Si: the Si(001) surface with 2 Sn and 1 H added, structure 848a75 by PBEsol → energy relative to the initial configuration 0.12 eV